Calculated properties

InSiTe3 in R-3; HSE06+D3; formation energy per atom -0.28 eV per atom
niobium(IV) selenide in P-62c, non-spin-polarized; r²SCAN+rVV10; formation energy per atom -0.98 eV per atom
ordered CuIn0.75Al0.25Se2 in P1; r²SCAN+rVV10; formation energy per atom -0.58 eV per atom
ordered Mg0.2Hg0.8Se0.2S0.8 in I-4; r²SCAN+rVV10; formation energy per atom -0.48 eV per atom
Cs5BiHfO3 in P21/m; r²SCAN+rVV10; formation energy per atom -1.86 eV per atom
TiHgInB in P-3m1; r2SCAN meta-GGA; formation energy per atom -0.43 eV per atom
La4IrCu2Si3HBr in R3m; r2SCAN meta-GGA; formation energy per atom -0.93 eV per atom
LuThMn18Co20 in I4/m; r2SCAN meta-GGA; formation energy per atom -0.10 eV per atom
BeCd7SnSi7As12P4 in P1; B3LYP; formation energy per atom -0.20 eV per atom
Rh2Ti2V2N3 in P-3m1; OFR2; formation energy per atom -1.22 eV per atom
Cu2ThI6 in C2/m; r²SCAN+rVV10; formation energy per atom -0.86 eV per atom
TiNb3C4 in Cmmm; r2SCAN meta-GGA; formation energy per atom -0.74 eV per atom
BiScO2 in R-3m; r2SCAN meta-GGA; formation energy per atom -2.54 eV per atom
CuMn6O13 in P-1; r²SCAN+U; formation energy per atom -1.69 eV per atom
InTaSe3 in Pnma; r2SCAN meta-GGA; formation energy per atom -0.72 eV per atom
ZrW3Zn in P4mm; r2SCAN meta-GGA; formation energy per atom -0.07 eV per atom
V5Cu4 in Fmmm; r2SCAN meta-GGA; formation energy per atom 0.02 eV per atom
SbTeSe in P-1; r²SCAN+D4; formation energy per atom -0.17 eV per atom
Zn3BeS4 in Pmn21; r²SCAN+rVV10; formation energy per atom -1.03 eV per atom
Cu6GaGe in R-3m; r2SCAN meta-GGA; formation energy per atom -0.01 eV per atom
YScGa in I4/mmm; r2SCAN meta-GGA; formation energy per atom -0.56 eV per atom
BeInAlSiP4 in I-4; r2SCAN meta-GGA; formation energy per atom -0.47 eV per atom
(As4S6)(S8)3 in R3; r²SCAN+rVV10; formation energy per atom -0.01 eV per atom
Na2Pd9Hg in P4/mmm; r2SCAN meta-GGA; formation energy per atom -0.05 eV per atom